Computed values

InBiSeTe2, two-dimensional (2D) nanosheet by DFT-PBE (remark: doubtful) -> electron affinity χ 4.8 eV
GaSc2BiN4 (C2/m, #12), on the lattice of YSc2GaN4 by DFT-PBEsol -> calculated min. direct gap 1.561 eV
Cd5MgSe3Te3 (P3m1, #156), +1% uniaxial strain along [0001] by DFT-PBEsol (remark: doubtful: the gap is so narrow that the bands may be inverted) -> CBM effective mass 0.06 m0
AlMn8Nb3 (P3m1, #156), -3% biaxial strain in the (0001) plane by DFT-PBEsol -> average DOS within approximately ±0.4 eV of the Fermi level 1.181 states/eV per atom
PbCsBr2Cl (P4/mmm, #123), -1% biaxial strain in the (110) plane by AM05 -> energy relative to the unstrained structure 0.969 meV atom⁻¹, mean in-plane stress (negative in compression) -0.400 GPa
ZnIr5Mn2P2 (Pbam, #55) by DFT-PBE -> formation energy -0.2 eV per atom
Sn2CaO5 (Cmcm, #63) by DFT (r2SCAN) -> formation energy -2.2 eV per atom
ZnAgPt2 (Pmmm, #47), +1% biaxial strain in the (100) plane by DFT (r2SCAN) -> atomic volume 15 Å^3/atom
AuLa (Cmcm, #63), +0.5% biaxial strain in the (001) plane by DFT (r2SCAN) -> frequency of the lowest Γ-point optical mode (negative values denote imaginary frequencies) 59.34 1/cm
Co2HfSi2 (I4/mmm), +2.4% uniaxial strain along [001] by PET-OMAD-S (machine-learned potential) -> energy relative to the unstrained structure 5.622 meV atom⁻¹, uniaxial stress σ (positive in tension) 5.884 GPa
Hf3MoN4 (Pmn21), +2.4% uniaxial strain along [001], other dimensions held by DFT (LDA) -> average nearest-neighbour interatomic distance 2.219 angstrom, smallest first-neighbour distance of molybdenum 2.208 angstrom, largest Mo–ligand distance in the first coordination shell 2.290 angstrom
Hf3ZrN4 (C2/m) by DFT (r2SCAN) -> smallest first-neighbour distance of nitrogen 2.231 angstrom, largest N–ligand distance in the first coordination shell 2.318 angstrom